Within r2SCAN+rVV10, monoclinic La6Ge2Te3S in C2/m, #12 is found to have a modulus of rigidity (G) of 35.3 GPa, a Young's modulus E of 89.1 GPa, a Poisson's ratio of 0.26, a density ρ of 6.14 g cm⁻³, a bulk modulus under hydrostatic loading of 62.7 GPa and a universal anisotropy factor AU of 1.6.
monoclinic SrBiF7 in P21/m, #11 was studied in DFT-r2SCAN, where its modulus of rigidity (G) equals 26.7 GPa, its Young's modulus E equals 68.4 GPa, its Poisson's ratio equals 0.28, its density ρ equals 5.77 g cm⁻³, its bulk modulus under hydrostatic loading equals 51.4 GPa and its universal anisotropy factor AU equals 0.38.